| formula | symmetry | theory | result |
|---|---|---|---|
| RbHgAsSe3 | P21/m | r2SCAN+rVV10 | quadrupole coupling size (Hg) 148 MHz; highest NQR line (Hg) 81.6 MHz |
| NbAuZnGa | Pmmm | r2SCAN meta-GGA | quadrupole coupling size (Au) 372 MHz; highest NQR line (Au) 187 MHz |